compound  symmetry  theory  energy by which the lowest direct gap exceeds the band gap with the DD-r2SCANH functional [eV]
MgAlB6  Cmce  DD-r2SCANH  0.18